We ran ωB97M-V//ωB97X-D3(BJ) on the gas-phase dissociation P(NMe2)2 → P(NMe2) + NMe2 (remark: not checked against measurements) and found that its BDE at 0 K is 2.72 eV.

When P21/c ZrO$_{2}$ (epitaxially strained to the (101) plane of the polar phase at +2% biaxial strain, in its own lowest-energy orientation) is calculated with r2SCAN+rVV10, the monoclinic cell angle is 94.6 deg, the volume per cation site is 33.19 Å^3 and the mean in-plane stress (tensile positive) is -9.9 GPa.